DFT results

At the r2SCAN meta-GGA level, Lu6WO12 (R-3) shows an E_form of -3.60 eV atom⁻¹.